Simulation summary

LaPtGa2Al (space group Imm2), (100) surface, 12.8 Å film | PBEsol | surface energy per unit area: 1.39 J/m2
VWFe2, film with its surfaces parallel to the (110) planes, t ≈ 8 Å, outermost Fe atoms replaced with Ni | HSE06 | E_vac − E_F: 4.41 eV